[band alignment (HSE06, as a correction to r²SCAN+rVV10)] AlP in Pbca, (001) surface, against: water (remark: about 0.3 eV less on a face of like energy): VBM offset below the O₂/H₂O redox level at pH 7 (HSE06) = 1.07 eV
[band alignment (HSE06, as a correction to r²SCAN+rVV10)] Ba2Sr2ZnTiSb2O12(11-26) in R-3, No. 148, against: water (remark: about 1.1 eV less on a face of like energy): VBM offset below the O₂/H₂O redox level at pH 7 (HSE06) = 1.69 eV